## Mo growth on Mo(110) by thermal ALD, half-cycle A: MoF6, half-cycle B: NH3, doses: 10 Pa for 2 s then 100 Pa for 10 s, with 5 s purges
a mean-field microkinetic model on r²SCAN+rVV10//rev-vdW-DF2 (worse than guessing on published processes) results
remark: this model missed its lab check; no growth of Mo, with solid MoF3 favoured; that may be false, as this functional puts deposition too far uphill
net number of Mo atoms deposited per unit area per cycle at 300 °C: 0.00 atoms/nm²
net number of Mo atoms deposited per unit area per cycle at 400 °C: 0.00 atoms/nm²